{"formula": "cadmium tin zinc oxide CdSnZnO3", "sg": "P21/m, #11", "xc": "PBEsol", "remark": "doubtful", "m_h* (harmonic average over directions) [m_e]": 1.020}
{"formula": "MgLaY intermetallic", "case": "(100)-cut slab, about 8 Å thick", "xc": "HSE12s+SOC", "computed energy band gap [eV]": 0.00}
{"formula": "indium copper gallium oxide InCuGa2O4", "sg": "P-6m2, #187", "xc": "SevenNet-0 (machine-learned potential)", "single-crystal elastic constant C44 [GPa]": 19.26, "Poisson's ratio (Voigt–Reuss–Hill average)": 0.349, "longitudinal sound speed in the polycrystalline material [km/s]": 5.235, "S-wave velocity of the polycrystalline material [km/s]": 2.524, "Debye temperature Θ_D from the average sound velocity [K]": 362.5}
{"formula": "SrRhZn intermetallic", "case": "(100)-cut slab, about 9 Å thick (on the ordered crystal's own axes)", "xc": "rVV10", "workfunction [eV]": 3.36}
{"formula": "YSc5S6", "sg": "C2/m", "xc": "HISS+SOC", "average DOS within approximately ±0.4 eV of the Fermi level [states/eV per atom]": 0.410}
{"formula": "BaSc2ZrO6", "sg": "Pmn21", "case": "La substituting for Ba, 1 in 4", "xc": "r²SCAN", "substitutional energy [eV]": 0.22}
{"formula": "Ag3TeSe3Br", "sg": "R3m", "case": "P substituting for Se, 1 in 12", "xc": "rev-vdW-DF2", "remark": "doubtful", "computed maximum bandgap in the neighbourhood of the Fermi energy [eV]": 0.430}
{"formula": "O1 Si10 Sr10", "sg": "C2/m, #12", "case": "neutral point defect V_Si (6-fold site), 42-atom cell, from the pure elements", "xc": "r2SCAN+D4+SOC", "remark": "doubtful: it includes the strain energy of another functional's geometry", "energy of formation [eV]": 1.70}